First-principles data

r2SCAN run on NaCrO2 (space group Fd-3m) finished: total magnetic moment per atom = 0.00 μB per atom
r2SCAN run on LaAl2 (space group I41/amd) finished: total magnetic moment per atom = 0.00 μB per atom
r2SCAN run on BaSnF4 (space group P21/c) finished: total magnetic moment per atom = 0.00 μB per atom
r2SCAN+rVV10 run on Rh2MnSe4 (space group Fd-3m, No. 227) finished: total magnetic moment per atom = 0.00 μB per atom
r2SCAN run on MgCaRb2F6 (space group Fm-3m, No. 225) finished: total magnetic moment per atom = 0.00 μB per atom
PBE run on SnPtTh (space group F-43m, No. 216) finished: total magnetic moment per atom = 0.00 μB per atom
PBE run on spinel GeSi2N4 finished: total magnetic moment per atom = 0.00 μB per atom
HSE06 run on SrO2 (space group Pa-3, No. 205) finished: total magnetic moment per atom = 0.00 μB per atom
r2SCAN run on Pb2TlSm (space group Cmcm, No. 63) (remark: 4f moments left out) finished: total magnetic moment per atom = 0.00 μB per atom
PBE run on Fe6GeAs2 (space group P-62m, No. 189) finished: total magnetic moment per atom = 1.26 μB per atom
r2SCAN+rVV10 run on zinc-blende AlSb finished: total magnetic moment per atom = 0.00 μB per atom
PBE run on Cu2Ni4CrSb (space group I4/mmm, No. 139) finished: total magnetic moment per atom = 0.47 μB per atom
HSEsol run on BaRaTe2 (space group P4/mmm, No. 123) finished: total magnetic moment per atom = 0.00 μB per atom
PBE run on Sn2Ni3S2 (space group R-3m, No. 166) finished: total magnetic moment per atom = 0.00 μB per atom
r2SCAN+rVV10 run on Co2Mn2O8H3 (space group Pm, No. 6) finished: total magnetic moment per atom = 0.00 μB per atom
r2SCAN run on Pd4Ho3Ge4 (space group Immm, No. 71) (remark: 4f moments left out) finished: total magnetic moment per atom = 0.00 μB per atom